Calculated properties

amorphous indium zinc oxide with an atomic In:Zn ratio of 2:1, In atom (bonded to 5 O; 3.60 Å from the defect) at an O vacancy holding two H (charge 0; as two H on metals; the missing O was bonded to 3 In and 1 Zn; nearest metals In at 2.0 Å, In at 2.1 Å, In at 2.4 Å, Zn at 2.7 Å and In at 3.3 Å)
functional: LAK on r²SCAN geometries
remark: such values missed their lab check, which had only other elements; a learned potential made the glass
quadrupole coupling C_Q of ¹¹⁵In: 210 MHz

As2Se3 with an amorphous structure, reaction Se-Se + H2 → Se-H + H-Se of one molecule with one Se-Se bond, at one 2.36 Å bond picked as typical, with the attacked Se bonded to 1 Se and 1 As, and the leaving Se to 1 Se and 1 As at an angle of 97° to the bond, in the product
functional: r²SCAN+rVV10
remark: a learned potential made the glass
Bader charge of the attacked Se: -0.14 e
Bader charge of the leaving Se: -0.07 e
Bader charge of the molecule's attacking H: -0.04 e
Bader charge of the transferred H: -0.07 e

β-Si3N4(0001) termination carrying 6.0 OH + 6.0 NH per nm², surface O atom (bonded to Si; accepting 3 H bonds from N; level with the adsorbate-free surface's top heavy atom) beside reacted Ta(NMe2)5 (turned into C10H31N5Ta (with H from the slab, with no bond to the surface)), coverage 0.67 per nm²
functional: PBEsol ΔSCF on r²SCAN+rVV10 geometries
remark: its lab check passed, but had no case like this; the surface is metastable, as it has a lower form; other products may be lower
core-level O 1s binding energy (from the vacuum level of the adsorbate-free surface, calibrated to one measured line): 535.16 eV

AlCl4 adsorbed on Al/Cu-terminated θ-CuAl2(101)
functional: r²SCAN+rVV10//rev-vdW-DF2
remark: the same calculation in rev-vdW-DF2 missed its lab check; some starts fell apart, so it may be short-lived
formation energy (against Al(s), HCl(g) and H2(g)): -5.86 eV

amorphous Al2O3/amorphous InGaZn4O7 heterostructure, O vacancy with added H (charge +3; 3.7 Å into the amorphous Al2O3 from the interface; nearest its centre are H at 0.0 Å, O at 1.0 Å and O at 1.7 Å) in a stack
functional: PBEsol on HSE06 geometries
remark: atoms' shifts narrowly missed their lab check; one small model of the interface; includes a wider rearrangement of the stack; atoms move off their sites; the passivant doesn't stay bonded at the defect; a lower structure may be missing
initial-state O 1s binding-energy shift caused by the defect (mean over 2 atoms 3.3 Å from the defect's centre, the 2nd highest in value of 3 sorts there): 0.79 eV
initial-state O 1s binding-energy shift caused by the defect (one atom 3.3 Å from the defect's centre, the highest in value of 3 sorts there): 0.95 eV
initial-state O 1s binding-energy shift caused by the defect (one atom 3.6 Å from the defect's centre): 0.54 eV

CH2CHCHO(ads) → CH2CHCO(ads) + H(ads) on the Ni(111) surface
functional: r²SCAN+rVV10//rev-vdW-DF2
remark: not checked against measurements
reaction energy (each species adsorbed separately): 0.08 eV

hexagonal TaN [P-6m2], freestanding 1.3-nm-thick (0001)-oriented thin film, 9 atomic layers, both faces Ta-terminated, with 6.7 F atoms/nm² adsorbed in an ordered layer on the top face, 300 K, current along [11-20]
functional: DFT (r2SCAN)
remark: not checked against measurements; a slightly lower magnetic state may exist
ballistic conductance per width: 5.17 G₀/nm
ballistic conductance per cross-sectional area: 0.308 ×10¹⁵ S/m²
ratio to the bulk's ballistic conductance per area: 8.62
ratio to the bulk's conductivity (at the same constant relaxation time): 6.94

reaction MoHCp(CO)3* → MoH(cyclo[CCHCHCHCH])(CO)3* + H* on Mo(110) precovered with 11.4 O per nm², 1.75 nm² cell
functional: harmonic transition-state theory on optB88-vdW//rev-vdW-DF2
remark: the same calculation in rev-vdW-DF2 missed its lab check on clean surfaces' barriers; the layer has a lower arrangement that the search missed; the barrier may be far too high, as the path may not begin at the reactant's lowest pose; may be too fast, as any rise to the separated fragments isn't counted
log10 of the reaction probability per collision from the gas (300 °C, if the layer doesn't block it): -2.6

Si(110):H (1 H per top Si), etch step (*Si)Si(OH)3 + H2O(g) + NH3(g) → *SiH + NH3(g) + Si(OH)4(g) (H2O breaking the last Si-Si back bond, with NH3 as the proton's relay; once the site has reacted with 2 H2O), 1.25 nm² cell
functional: r²SCAN+rVV10
remark: its k-points omit Γ, so the gap may be too wide
highest occupied level of the slab (before the step, relative to vacuum): -5.21 eV
lowest unoccupied level of the slab (before the step, relative to vacuum): -3.14 eV

wurtzite BeO [P63mc], interstitial As, charge +3, no free-carrier scattering, 1e20 defects/cm³, 300 K, relaxation-time approximation
functional: PBEsol (partly with r²SCAN force constants) + T-matrix and Boltzmann transport
remark: the same calculation in r2SCAN missed its lab check on dopants that give free carriers; the defect's scattering is probably a little low
phonon frequency (below which 50% of the heat is carried): 8.0 THz
phonon mean free path (below which 50% of the heat is carried): 26 nm

m-HfO2, Si_Hf–S_O pair, charge +1, spin 1/2, on the O site with 4 Hf at a mean 2.20 Å, about C1 symmetry, nucleus: Si with 4 O at 1.66 to 1.83 Å and 1 S at 2.18 Å, part of the defect, 2.18 Å from the atom with the most spin
functional: PBEsol on HSE06 geometries
remark: this charge is never the stable one; the isotropic part lacks core polarization
isotropic ²⁹Si hyperfine coupling a: 6.32 MHz
axial ²⁹Si hyperfine coupling b (A∥ = a + 2b): 0.33 MHz

chlorinated α-Al2O3(0001), with 5.1 terminal Cl and 5.1 bridging OH per nm², recoil ejection of AlCl from the surface, kick along the outward normal to the group fragment of 1 Al and 1 Cl as a whole, which has 3 Al-O bonds to the surface and whose Al lies 2.09 Å below the highest atom, 1.37 nm² cell at 0 K, one trajectory after a recoil of 20.64 eV
functional: r²SCAN molecular dynamics
force pulling the fragment of 1 Al and 1 Cl back (at 65.26 fs): 0.29 eV/Å

diamond-cubic Ge, O_i–N_Ge pair, net spin 1 μB at charge 0 and 0 μB at charge -1
functional: DD-r²SCAN
remark: from an extrapolated curve; such barriers missed their lab check, and real ones can be far lower
Marcus capture barrier (electron capture at charge 0): 0.00 eV
classical capture barrier from the configuration-coordinate curves (hole capture at charge -1): 0.00 eV
Marcus capture barrier (hole capture at charge -1): 0.00 eV

Ir [Fm-3m], free-standing 3.11 nm thick (111) film, 14 atomic layers, with 7.8 F atoms/nm² adsorbed in an ordered layer on the top face
functional: DFT (r2SCAN)
height of F above the film's highest atom: 1.93 Å
shortest distance from adsorbed F to Ir: 1.93 Å

hydroxylated α-cristobalite SiO2(101) (single silanols, 4.9 OH/nm²), band of the Si-O stretch of OH bonded to Si (mixed with the bend of OH bonded to Si; motion of the slab's own bonds; the lower in wavenumber of 2 such; one mode per cell) at the reacting site after the step O-HfCl3* + H2O2 → O-HfCl2(OOH)* + HCl (earlier: HfCl4 binds at O-H and loses Cl as HCl), 1.6 nm² cell
functional: DFT-PBEsol
remark: such values missed their lab check in r2SCAN+rVV10; the product may have lower forms
harmonic wavenumber: 904 cm-1

Re-doped ZnO (P63mc, 2.78% of Zn sites substituted, 1.2×10²¹ cm⁻³), periodic array of neutral dopants, at the undoped r2SCAN lattice, site symmetry 1
functional: DFT (r2SCAN)
remark: not checked against measurements; another form is close in energy, and other methods may prefer it
mean nearest-neighbor distance of Re: 2.053 Å
shortest nearest-neighbor distance of Re: 1.865 Å
longest nearest-neighbor distance of Re: 2.307 Å
displacement of Re from the lattice site: 0.44 Å
magnetic moment per dopant: 3 μB
mean nearest-neighbor distance of the replaced atom in the undoped host: 1.973 Å

reaction Al(CH3CH(CH2)CH3)3* → Al(CH3CH(CH2)CH3)2* + CH3CH(CH2)CH3* on Al-terminated RuAl(100) precovered with 6.2 CO per nm², 1.61 nm² cell
functional: optB88-vdW//rev-vdW-DF2
remark: the same calculation in rev-vdW-DF2 missed its lab check on clean surfaces' barriers; the barrier may be far too high, as the path may not begin at the reactant's lowest pose; the layer rearranges into a higher form than its reference, and a lower one may exist; any barrier to entering the layer is left out; only an estimate, as no saddle converged
energy of the transition state relative to the gas-phase reactant: -0.57 eV

amorphous Al3O3N, reaction Al-N + HCl → Al-Cl + H-N of one molecule with one Al-N bond, at one 1.97 Å bond picked for a low transition state and for a low product, with the attacked Al bonded to 2 O and 2 N, and the leaving N to 4 Al at angles of 106°, 113° and 117° to the bond
functional: r²SCAN+rVV10
remark: this method missed its lab check on reaction energies; a learned potential made the glass; other bonds change too; the search is unsure in glasses with a metal; the molecule falls apart with no barrier; includes a lasting rearrangement of the glass
reaction energy (from the free gas and the empty glass, negative if favourable): -0.12 eV

decomposition of CH3OH* to CH2OH* + H* over Ru(0001) in the presence of coadsorbed cyclopentadienyl (Cp) at 1.9 nm⁻², 1.59 nm² cell
functional: RPBE//rev-vdW-DF2
remark: any barrier to entering the layer is left out
energy of the transition state relative to the gas-phase reactant: 1.09 eV

thermal ALD of Rh on Rh(211) from Rh(MeCp)(chd), then O3, then H2, doses: 10 Pa for 2 s then 100 Pa for 10 s then 100 Pa for 10 s, with 5 s purges, chd: 1,3-cyclohexadiene
functional: a mean-field microkinetic model on rev-vdW-DF2 (worse than guessing on published processes)
remark: this model missed its lab check; every site acts as a step edge in the model; the precursor already loosens a ligand as it lands; the model has no sink for the precursor's carbon, so any that stays limits growth; by-products leave only because the model's crowding weakens their binding; self-limited growth
net Rh growth per cycle (100 °C): 3.0 atoms/nm²

Be-substituted GaP (F-43m, 3.12% Be occupancy on the Ga site, 7.7×10²⁰ cm⁻³), periodic array of neutral dopants, at the undoped r2SCAN lattice, no spin-orbit coupling
functional: LAK on r²SCAN geometries
remark: not checked against measurements
dopant scattering potential for holes (rms matrix element times cell volume, between states 0.58 Å⁻¹ apart and 0.27 eV from the band edge): 22 eV Å³

Ga substituting for Hf near the a-HfO2/a-InGaZn4O7 interface, 6.0 Å into the amorphous HfO2 from interface 2, at a site bonded to 6 O
functional: TASK
remark: one site in one model; involves a charge at which the stack's own anions bond to each other; a charge may be bound only by the small cell; the same calculation in HSE06 missed its lab check
effective correlation energy U (charge +1): 1.96 eV
effective correlation energy U (charge 0): -0.73 eV

bare rutile TiO2(110), ordered monolayer of the alcohol C10H5F17O (R-OH → RO* + H*, R = 1H,1H,2H,2H-perfluorodecyl, H* on a surface anion), 2.61 molecules per nm², 1 per cell
functional: BEEF-vdW on rev-vdW-DF2 geometries
remark: not checked against measurements; sensitive to the slab's thickness
reaction energy per molecule (from the uncoated surface and the gas, negative if favourable): -1.66 eV

(Y, W) co-doped monoclinic Hf0.5Zr0.5O2 (P21/c) with 6.25% Y and 3.12% W on the cation sites, stress-free, one quasi-random Zr15Hf14Y2WO64 cell
functional: hybrid DFT (HSE06)
mean static permittivity (at fixed strain): 18.8
lowest principal static permittivity (at fixed strain): 15.5
middle principal static permittivity (at fixed strain): 19.4
highest principal static permittivity (at fixed strain): 21.5

β-Ga2O3 (space group C2/m) doped with 1.6×10²¹ cm⁻³ P (4.17% substitution on the Ga sublattice), periodic array of neutral dopants, site beside 4 O, at the undoped r2SCAN lattice, site symmetry m, no spin-orbit coupling
functional: DFT (r2SCAN)
remark: not checked against measurements; another form is close in energy, and other methods may prefer it
shift of the valence band edge on doping (aligned at the host's cores): 0.001 eV
spectral weight kept by the valence band edge: 81 %
share of the valence band edge on P: 0.1 %

hexagonal AlTa2C [P6_3/mmc], vacancy-assisted Re migration, on Al's site, paired with a vacancy of Al
functional: DFT (r2SCAN)
remark: this method missed its lab check; diffusion in real samples may be far faster
activation energy of diffusion with equilibrium vacancies (against bulk Al): 4.33 eV

the aqueous cleavage of the Ge-Ge bond of GeH2(OH)-GeH3 (a cluster model of germanium) by NH2O⁻, 3 further explicit waters, etchant at 1 mol/L, associative path
functional: PBE0-D3(BJ)/SMD//B3LYP-D4
remark: this method missed its lab check; no saddle was found, so a constrained structure stands in for it
Gibbs energy of the first transition state relative to the separated reactants (Ge-O forms, 25 °C): 28.9 kJ/mol

a single Ir adatom at a B step (with a triangular microfacet) of fcc Co(111)
functional: transition-state theory on RPBE
remark: the same calculation in r2SCAN+rVV10 missed its lab check on barriers; the adatom is metastable, as it's lower once it enters or rearranges the surface; the prefactor is assumed, and may be tenfold off; only a scale, as the barrier is under 3 kT
rate per path of descending the step by exchange (25 °C): 1.2e+11 s⁻¹
rate per path of descending the step by exchange (100 °C): 2.1e+11 s⁻¹
rate per path of descending the step by exchange (250 °C): 3.9e+11 s⁻¹
rate per path of descending the step by exchange (400 °C): 5.6e+11 s⁻¹

zinc-blende InAs [F-43m], Ga_In center, neutral
functional: HSE06 (partly with r²SCAN force constants) + T-matrix
remark: not checked against measurements
lowest resonant phonon-scattering frequency (sharp or broad, from the scattering phase shifts): 2.5 THz

anatase TiO2 (I41/amd) with F on 1.56% of the O sites (9.1×10²⁰ cm⁻³), periodic array of neutral dopants, at the undoped r2SCAN lattice, no spin-orbit coupling
functional: LAK on r²SCAN geometries
remark: the same calculation in HSE06 missed its lab check
optical effective mass along c (undoped host with as many electrons in rigid bands): 6.08 m_e
optical effective mass perpendicular to c (undoped host with as many electrons in rigid bands): 0.635 m_e

hexagonal GaN, Mg_Ga–Li_Ga pair, net spin 1 μB at charge 0 and 2 μB at charge -1, in a metastable form at charge 0
functional: HISS + one-dimensional multiphonon theory with HSE06 coupling
remark: may be a broken-symmetry spin state; near or past the s-wave limit, so it only shows fast capture; such values missed their lab check badly, and real capture can be far faster
direct multiphonon capture cross-section at 300 K (hole capture at charge -1): 1.1e-12 cm²

amorphous In-Zn oxide (In:Zn = 5:1), In atom (bonded to 6 O at 2.07 to 2.42 Å), defect-free, quenched sample 3
functional: r²SCAN with semicore states
remark: such values missed their lab check, which had only other elements; a learned potential made the glass
quadrupole coupling C_Q of ¹¹⁵In: 156 MHz